First-principles data

* SiO2 on the polar faces of 4H-SiC, Si atom (bonded to 4 C at 1.74 to 1.90 Å; 2.8 Å from the defect's centre; 3.7 Å into the 4H-SiC from the interface at the Si face (0001) of 4H-SiC) at a Si vacancy (charge +1; spin moment 1 μB; 5.8 Å into the 4H-SiC from the interface at the Si face (0001) of 4H-SiC) in a stack: PBEsol ΔSCF on HSE06 geometries (remark: atoms' shifts narrowly missed their lab check; one small model of the interface; the mean of any spin-split line; atoms move off their sites; the frozen core made Si's shifts 12% too large in test molecules) core-level Si 2p binding-energy shift (relative to the mean line inside the 4H-SiC without the defect) -0.29 eV